DFT results

FeCo2Ni4Au in Pmm2, -2% biaxial strain in the (100) plane by EAM (force field) -> strain energy 5.079 meV per atom, average of the two in-plane principal stresses (tension taken as positive) -3.683 GPa
CuBiOTe in P4/nmm, No. 129, ε_biax = +0.5% in the (001) plane by PBE -> D(E) averaged from about 0.2 eV below to about 0.2 eV above EF 0.092 states/eV per atom, strain energy 0.290 meV per atom, average of the two in-plane principal stresses (tension taken as positive) 0.570 GPa